Calculated properties

| crystal | symmetry | system | method | result | experimental value |
|---|---|---|---|---|---|
| MnBi (101̄0) surface | #194 | 14.9 Å film | LDA | mean density of states in a window of roughly ±0.2 eV centred on E_F 0.569 states/eV per atom; spin polarization near the Fermi level -8.37 %; maximum spin magnetic moment on a single atom 3.544 μB | - |
| B1 CsCl (110) surface | - | 9.8 Å film | PBEsol | computed lowest direct bandgap 4.340 eV | bulk CsCl (Pm-3m): band gap 8.1 eV |
| GaAlSb2 | P-4m2 | - | PET-OMat-S (machine-learned potential) | C44 37.54 GPa; ν_H 0.245; polycrystalline longitudinal sound velocity 4.321 km s⁻¹; polycrystalline transverse sound velocity 2.511 km s⁻¹; θ_D^el 266.6 K | - |
| ZrTi3Si8 | Amm2 | neutral Si vacancy (next to 2 Si, 4 Ti and 2 Zr), 36-atom cell | PBEsol | mean density of states in a window of roughly ±0.4 eV centred on E_F 0.307 states/eV per atom | - |